Calculated properties

According to r²SCAN+rVV10, Pb substituting for In in InGa5S6 (space group P3m1) (1 in 4) has a substitution energy of 2.0 eV.
According to r2SCAN, orthorhombic GeSn₃Y₃ (space group Cmcm) has a mean Sn–neighbor distance (8 nearest neighbors) of 3.125 angstrom.